Relaxed structures from a DFT study of O on C's site near the interface of SiO2 on the polar faces of 4H-SiC

They can include metastable forms and reference structures, such as a clean host or a free molecule. Learned potentials proposed many of the starting structures, and made any amorphous part.

A periodic cell (C181H16O127Si240), relaxed in HSE06:
564
Lattice="10.6704 11.089 0 -11.524 11.089 0 -0.8096 0.6209 25.9901" pbc="T T T"
C 4.054 4.634 0.513
C 3.632 15.723 0.51
C -7.931 7.626 0.633
C 3.165 7.626 0.641
C 0.967 5.301 0.738
C -4.942 6.865 0.713
C 6.151 6.862 0.712
C -2.824 9.034 0.719
C 8.27 9.032 0.707
C -3.561 12.138 0.749
C 7.537 12.134 0.744
C -6.592 12.724 0.666
C 4.509 12.723 0.659
C 0.543 16.389 0.735
C 1.886 2.383 0.777
C -1.083 3.052 0.803
C -1.913 6.07 0.82
C 0.183 8.293 0.821
C -5.792 9.82 0.796
C 5.304 9.818 0.793
C -8.781 10.562 0.774
C 2.317 10.563 0.775
C -0.673 11.206 0.785
C 10.423 11.203 0.776
C 1.46 13.471 0.777
C -1.511 14.142 0.807
C -4.493 14.981 0.792
C 6.607 14.981 0.788
C -2.34 17.158 0.816
C -0.245 19.379 0.814
Si 2.749 5.854 1.184
Si -7.898 13.989 1.249
Si 3.201 13.987 1.244
Si 2.325 16.942 1.179
Si -6.222 8.088 1.34
Si 4.874 8.087 1.343
Si -4.063 10.329 1.287
Si 7.033 10.327 1.282
Si -5.792 16.219 1.302
Si 5.309 16.22 1.3
Si 0.607 3.581 1.4
Si -2.359 4.322 1.401
Si -3.244 7.324 1.361
Si 1.895 8.822 1.36
Si -1.115 9.504 1.394
Si -7.064 11.045 1.376
Si 4.034 11.045 1.374
Si -10.066 11.752 1.393
Si 1.032 11.753 1.399
Si -4.928 13.267 1.367
Si 6.171 13.266 1.36
Si 0.18 14.669 1.401
Si -2.788 15.411 1.403
Si -0.653 17.674 1.447
Si -3.673 18.411 1.355
Si 1.467 19.908 1.353
Si -1.544 20.589 1.383
Si -0.225 6.588 1.451
Si -1.891 12.457 1.517
Si 9.207 12.455 1.509
C 2.752 5.848 3.135
C 2.326 16.935 3.129
C -3.218 7.324 3.242
C -6.218 8.076 3.223
C 4.879 8.076 3.225
C 1.908 8.811 3.246
C -4.06 10.317 3.203
C 7.037 10.315 3.197
C 6.172 13.244 3.243
C -7.901 13.992 3.174
C 3.196 13.99 3.169
C -5.796 16.203 3.203
C 5.303 16.205 3.199
C -3.647 18.41 3.238
C 1.481 19.896 3.239
C 0.623 3.613 3.275
C -2.357 4.363 3.27
C -0.216 6.578 3.302
C -1.094 9.526 3.275
C -7.06 11.039 3.252
C 4.038 11.039 3.251
C -10.052 11.76 3.269
C 1.045 11.759 3.276
C -1.918 12.48 3.35
C 9.18 12.48 3.34
C -4.928 13.244 3.25
C 0.194 14.698 3.276
C -2.787 15.448 3.274
C -0.646 17.662 3.298
C -1.522 20.611 3.263
Si 2.345 4.132 3.831
Si 4.45 6.345 3.83
Si -4.504 8.576 3.841
Si 6.594 8.574 3.839
Si 4.886 14.481 3.844
Si 1.917 15.219 3.826
Si 4.023 17.434 3.825
Si 0.215 1.9 3.927
Si -0.647 4.85 3.899
Si -3.657 5.6 3.857
Si 1.502 7.08 3.865
Si -1.512 7.809 3.898
Si -7.489 9.31 3.87
Si 3.61 9.312 3.875
Si 0.623 10.03 3.896
Si -2.368 10.754 3.912
Si 8.73 10.753 3.901
Si -5.351 11.522 3.871
Si 5.748 11.522 3.865
Si -8.336 12.272 3.864
Si 2.761 12.271 3.865
Si -0.211 12.986 3.937
Si -3.223 13.725 3.902
Si 7.878 13.727 3.891
Si -6.212 14.481 3.853
Si -1.077 15.935 3.901
Si -4.085 16.687 3.86
Si 1.073 18.163 3.856
Si -1.941 18.895 3.892
Si 0.195 21.117 3.883
C 2.352 4.135 5.74
C -3.65 5.603 5.746
C 4.459 6.349 5.732
C -4.504 8.571 5.738
C 6.595 8.57 5.736
C 4.891 14.477 5.74
C 1.919 15.221 5.733
C 4.029 17.438 5.727
C 1.071 18.166 5.75
C 0.21 1.905 5.797
C -0.644 4.86 5.774
C 1.504 7.087 5.762
C -1.506 7.815 5.779
C -7.486 9.309 5.762
C 3.615 9.311 5.768
C 0.63 10.035 5.791
C -2.367 10.758 5.791
C 8.733 10.76 5.776
C -5.349 11.511 5.761
C 5.751 11.512 5.753
C -8.334 12.269 5.764
C 2.764 12.267 5.766
C -0.216 12.986 5.812
C -3.221 13.723 5.781
C 7.882 13.73 5.765
C -6.205 14.476 5.751
C -1.077 15.94 5.778
C -4.078 16.688 5.751
C -1.935 18.899 5.773
C 0.201 21.123 5.774
Si 0.649 3.637 6.382
Si -2.359 4.371 6.367
Si 2.771 5.853 6.392
Si -0.205 6.59 6.378
Si -3.228 7.335 6.363
Si -6.209 8.072 6.37
Si 4.891 8.071 6.373
Si -9.184 8.802 6.389
Si 1.92 8.812 6.412
Si -1.079 9.538 6.412
Si -4.077 10.282 6.401
Si 7.025 10.283 6.389
Si -7.055 11.031 6.393
Si 4.046 11.033 6.394
Si -10.035 11.763 6.403
Si 1.07 11.759 6.426
Si -1.937 12.486 6.398
Si 9.162 12.491 6.38
Si -4.933 13.231 6.384
Si 6.171 13.236 6.365
Si -7.904 13.989 6.391
Si 3.189 13.991 6.381
Si 0.22 14.72 6.389
Si -2.792 15.453 6.38
Si -5.789 16.207 6.367
Si 5.306 16.207 6.355
Si 2.34 16.937 6.383
Si -0.638 17.67 6.373
Si -3.656 18.42 6.364
Si -1.505 20.625 6.395
C -1.506 1.4 8.248
C -2.349 4.373 8.239
C -5.366 5.123 8.235
C -3.228 7.344 8.236
C 6.176 13.233 8.237
C -0.633 17.674 8.248
C -3.657 18.426 8.238
C 0.657 3.64 8.257
C 2.77 5.855 8.29
C -0.196 6.6 8.253
C -6.205 8.071 8.264
C 4.893 8.071 8.265
C -9.182 8.801 8.278
C 1.927 8.821 8.312
C -1.074 9.545 8.295
C -4.077 10.286 8.29
C 7.033 10.288 8.274
C -7.056 11.027 8.287
C 4.057 11.035 8.289
C -10.034 11.766 8.29
C 1.077 11.76 8.324
C -1.936 12.482 8.27
C -4.936 13.222 8.265
C -7.902 13.983 8.289
C 3.189 13.987 8.271
C 0.226 14.719 8.267
C -2.788 15.45 8.257
C -5.791 16.211 8.251
C 2.338 16.935 8.281
C -1.499 20.63 8.275
Si -1.045 3.116 8.84
Si -1.921 6.131 8.819
Si -4.529 14.954 8.842
Si 6.582 14.966 8.813
Si -2.356 17.209 8.826
Si 1.063 5.358 8.914
Si -4.926 6.84 8.883
Si -7.902 7.569 8.915
Si 3.2 7.579 8.935
Si 0.216 8.319 8.919
Si -2.791 9.055 8.908
Si -5.783 9.789 8.921
Si 5.331 9.79 8.907
Si -8.758 10.527 8.914
Si -11.75 11.272 8.901
Si -0.646 11.273 8.927
Si -3.643 12.012 8.92
Si 7.462 12.017 8.898
Si -6.635 12.746 8.941
Si 4.477 12.769 8.904
Si -9.605 13.497 8.923
Si 1.496 13.495 8.936
Si -1.476 14.199 8.856
Si -7.483 15.706 8.925
Si 3.614 15.701 8.914
Si 0.632 16.438 8.914
Si -5.357 17.933 8.898
Si -0.219 19.393 8.898
Si -3.211 20.139 8.891
Si 2.378 10.543 8.976
C -1.032 3.103 10.697
C -4.084 3.887 10.654
C -1.918 6.144 10.664
C -1.467 14.185 10.716
C -4.543 14.947 10.693
C -2.36 17.212 10.673
C 1.06 5.353 10.822
C -4.926 6.839 10.777
C -7.898 7.564 10.819
C 3.202 7.582 10.845
C 0.219 8.321 10.808
C -2.794 9.055 10.801
C -5.786 9.787 10.823
C 5.365 9.779 10.79
C -8.764 10.524 10.8
C -11.754 11.278 10.789
C -0.642 11.281 10.819
C -3.644 12.016 10.826
C 7.468 12.022 10.803
C 4.503 12.812 10.789
C -9.609 13.503 10.826
C 1.497 13.502 10.846
C -7.482 15.706 10.83
C 3.619 15.696 10.824
C 0.628 16.429 10.822
C -5.363 17.938 10.802
C -0.22 19.382 10.786
C -3.196 20.129 10.777
C 2.43 10.563 10.914
C -6.641 12.743 10.868
Si -2.343 4.376 11.075
Si -2.79 15.448 11.095
Si -1.498 1.433 11.438
Si -5.317 5.1 11.374
Si -0.246 6.578 11.396
Si -3.21 7.307 11.382
Si -9.192 8.796 11.414
Si -1.076 9.552 11.407
Si -4.078 10.284 11.44
Si 7.064 10.271 11.404
Si -10.045 11.767 11.402
Si 6.213 13.304 11.399
Si -5.754 16.198 11.399
Si 2.343 16.926 11.448
Si -0.682 17.651 11.394
Si -3.638 18.396 11.386
Si -1.492 20.633 11.386
Si 0.611 3.628 11.451
Si 2.768 5.852 11.464
Si -6.193 8.062 11.458
Si 4.897 8.096 11.486
Si 1.924 8.821 11.467
Si -7.073 11 11.478
Si 4.249 11.106 11.51
Si 1.078 11.774 11.453
Si -1.935 12.516 11.456
Si -4.919 13.26 11.453
Si -7.919 13.995 11.499
Si 3.199 13.976 11.496
Si 0.182 14.707 11.465
C -2.348 4.349 12.796
C -2.795 15.435 12.818
C -5.283 5.074 13.252
C -0.307 6.523 13.292
C -3.207 7.266 13.276
C 1.809 8.753 13.341
C -1.107 9.558 13.277
C -4.095 10.278 13.328
C 7.052 10.269 13.285
C -10.045 11.762 13.257
C 0.998 11.769 13.312
C 6.236 13.315 13.315
C -5.721 16.198 13.283
C -0.719 17.619 13.292
C -3.637 18.371 13.281
C 1.455 19.871 13.287
C -1.498 20.647 13.254
C -1.507 1.455 13.412
C 0.562 3.624 13.399
C 2.771 5.856 13.368
C -6.185 8.048 13.396
C -7.083 10.977 13.4
C -1.982 12.541 13.421
C -4.92 13.277 13.385
C 0.125 14.701 13.422
C 2.359 16.915 13.352
C 4.864 8.131 13.461
C 3.184 13.915 13.476
C -7.945 14.009 13.457
Si 5.749 11.553 13.713
Si -2.725 2.89 13.846
Si -0.907 4.79 13.832
Si -3.46 5.43 13.776
Si -1.519 7.808 13.844
Si -1.339 15.884 13.847
Si -3.894 16.539 13.794
Si -1.933 18.909 13.836
Si -6.544 6.288 13.905
Si 4.528 6.322 13.948
Si 1.377 7.028 13.915
Si -10.474 10.039 13.876
Si 0.575 10.041 13.92
Si -2.396 10.772 13.934
Si 8.737 10.779 13.913
Si -3.19 13.979 13.872
Si 4.942 14.488 13.946
Si 0.994 18.143 13.887
Si 0.227 1.869 13.982
Si 2.241 4.183 14.037
Si -4.445 8.52 13.955
Si 6.65 8.551 13.961
Si -7.544 9.209 14.028
Si -5.368 11.521 13.966
Si -8.365 12.234 13.958
Si -0.272 12.96 14.012
Si -6.189 14.517 13.963
Si 1.82 15.248 14.046
Si 2.599 12.21 14.141
Si 3.387 9.121 14.22
O 3.452 10.768 14.172
C -2.377 4.402 15.114
C -2.815 15.503 15.133
H 0.836 18.216 15.334
H 1.225 7.048 15.366
O 5.556 11.586 15.366
O -6.305 6.158 15.531
O -1.568 7.935 15.474
O -10.423 10.207 15.52
O 8.737 10.52 15.542
O -1.983 19.038 15.466
O 0.421 1.647 15.642
O 4.733 6.146 15.577
O -4.118 8.548 15.585
O 6.996 8.575 15.584
O -7.771 8.935 15.645
O 0.671 10.239 15.562
O -2.382 10.501 15.566
O -5.472 11.518 15.583
O -8.577 12.117 15.587
O -6.031 14.717 15.594
O 5.108 14.717 15.574
O 1.974 4.431 15.656
O 2.301 12.389 15.734
O -0.199 12.709 15.681
O 1.556 15.561 15.651
O 3.201 8.691 15.772
Si -2.625 8.988 16.127
Si -3.031 20.101 16.113
H -2.398 4.434 16.198
Si -10 11.627 16.212
H -2.833 15.541 16.218
Si 0.952 11.676 16.296
Si -6.387 15.984 16.535
Si 4.76 16.002 16.496
Si 5.706 11.787 16.965
H -0.74 1.726 17.055
Si 2.337 5.014 17.128
Si -8.03 8.239 17.101
Si -5.328 11.814 17.149
H -1.244 12.827 17.075
Si 1.97 16.219 17.081
O 2.009 17.833 17.07
O 2.298 6.622 17.233
O 6.981 12.741 17.248
Si 2.948 8.1 17.256
O -4.109 12.85 17.336
O -7.684 15.597 17.419
O 3.451 15.654 17.375
O -4.834 5.294 17.63
O 5.887 10.313 17.641
O 4.413 12.52 17.637
O -2.359 8.916 17.694
O -6.663 12.523 17.748
O -5.31 16.359 17.672
O -2.765 20.042 17.679
O -6.58 8.17 17.792
O -9.882 11.484 17.813
O -1.129 1.5 17.909
O 4.408 8.066 17.93
O -5.052 10.384 17.87
O 1.12 11.455 17.878
O -1.555 12.648 17.973
O 1.956 9.02 18.136
O -9.029 9.088 18.05
O 1.445 4.396 18.321
Si 8.112 13.172 18.324
O 1.077 15.689 18.318
O -2.465 3.712 18.444
Si -2.969 13.247 18.406
O -2.872 14.87 18.514
Si -5.534 9.04 18.643
Si 5.51 9.043 18.582
O -2.179 6.428 18.667
O -2.61 17.566 18.713
Si -2.724 7.936 18.924
Si -9.625 10.309 18.93
Si -3.16 19.081 18.912
O -4.333 8.036 19.032
O 6.753 8.088 18.968
Si 1.408 10.283 18.984
Si 4.103 13.28 19.041
Si -5.228 5.001 19.215
Si -6.966 13.264 19.16
O 2.55 13.694 19.214
O -8.526 13.62 19.343
O 5.062 14.528 19.305
Si -5.685 16.103 19.267
Si -2.427 5.006 19.423
O -6.047 14.541 19.424
Si -2.869 16.161 19.492
Si 1.454 14.794 19.629
Si 1.857 3.604 19.684
O 0.011 10.016 19.722
O 7.706 12.492 19.738
H 4.388 16.963 19.721
O -0.363 21.095 19.651
O -3.397 12.556 19.803
H -6.748 16.975 19.754
O -6.239 9.509 20.005
O 4.903 9.608 19.952
O -3.886 5.172 20.106
O -8.581 10.64 20.148
O -4.341 16.326 20.143
O 0.525 2.881 20.249
O 2.49 10.624 20.158
O 4.498 12.249 20.207
O 0.096 14.095 20.165
O -2.51 19.687 20.245
O -2.064 8.518 20.265
O -6.525 12.201 20.282
O -1.298 4.78 20.547
Si 4.044 10.773 20.635
O -1.772 15.913 20.645
Si -7.035 10.729 20.674
Si -1.45 20.767 20.801
O 2.38 4.616 20.867
Si -1.071 9.644 20.851
O 2.01 15.724 20.865
Si 8.208 12.226 21.245
Si -0.545 3.546 21.279
O -1.946 10.917 21.325
O 9.235 10.97 21.294
Si -2.883 12.239 21.293
Si -0.947 14.667 21.276
O -1.628 2.448 21.718
O -1.962 13.506 21.728
O 1.041 6.682 21.769
O 0.63 17.769 21.757
O -0.288 8.991 22.108
O -0.683 20.08 22.053
Si 1.616 5.217 22.171
O -6.585 10.657 22.229
O 4.484 10.702 22.191
O -4.2 12.045 22.23
O 6.891 11.999 22.176
Si 1.229 16.315 22.164
O 0.358 4.206 22.475
O -0.017 15.29 22.469
Si 0.186 7.615 22.778
Si -0.228 18.712 22.755
Si 5.602 11.517 23.05
Si -5.491 11.517 23.077
O -1.129 6.764 23.227
O -1.543 17.867 23.222
O 2.507 5.451 23.505
O 2.106 16.563 23.503
O 4.794 12.648 23.844
O -6.325 12.638 23.854
O 0.728 19.011 24.032
O -2.279 4.458 24.134
O 1.148 7.906 24.053
O -2.694 15.55 24.132
O 3.708 14.788 24.246
O -1.336 2.036 24.335
O -6.029 6.001 24.322
O -7.161 8.195 24.286
O -4.419 8.248 24.307
O 3.929 8.196 24.288
O -4.936 10.649 24.308
O 6.149 10.632 24.274
O -1.772 13.124 24.343
O -7.392 14.787 24.251
O -6.474 17.089 24.317
O -4.852 19.327 24.306
O -8.72 10.124 24.352
O 2.365 10.117 24.351
O -2.389 10.383 24.366
O -11.103 11.243 24.354
O -0.005 11.259 24.357
O -8.912 12.683 24.394
O 2.201 12.675 24.387
O -2.826 21.475 24.354
Si -1.512 5.866 24.502
Si -1.929 16.962 24.494
Si -7.861 16.256 24.612
Si 3.252 16.26 24.612
Si -5.782 7.52 24.837
Si 5.307 7.516 24.836
Si -8.658 8.568 24.774
Si 2.432 8.565 24.782
Si 7.304 9.674 24.842
Si -7.454 13.292 24.774
Si 3.656 13.291 24.765
Si -3.784 9.677 24.856
Si -9.605 11.326 24.923
Si 1.495 11.328 24.924
Si -1.469 11.635 24.914
Si 9.627 11.631 24.904
Si -2.3 3.118 25.071
Si -2.731 14.213 25.075
O -0.102 5.661 25.319
O -0.522 16.752 25.315
O -2.539 6.766 25.38
O -4.081 13.236 25.365
O 7.025 13.223 25.359
O -2.962 17.855 25.375
H 0.996 3.014 25.673
H -4.841 4.501 25.684
H -0.647 8.871 25.717
H -6.63 10.455 25.694
H 4.465 10.45 25.69
H 0.565 14.098 25.673
H -5.274 15.586 25.687
H -1.072 19.952 25.71
